compound; system; theory; remark; E_B(Zr 3d5/2) (adsorbate-free surface E_vac = 0, calibrated to one experimental line) [eV]
clean monoclinic ZrO2(-111) slab; "surface Zr atom (bonded to 6 O, and to N of the adsorbate; 1.2 Å below the adsorbate-free surface's top heavy atom) beside reacted Ta(NtBu)(NEt2)3 (split into C12H29N3Ta (on O and Zr) and C4H10N (on Zr)), coverage 0.56 per nm²"; PBEsol ΔSCF on r2SCAN+rVV10 geometries; "its lab check passed, but had no case like this; its calibration, in a metal, may not carry over; other products may be lower; less sure for a transition metal in a compound"; 185.91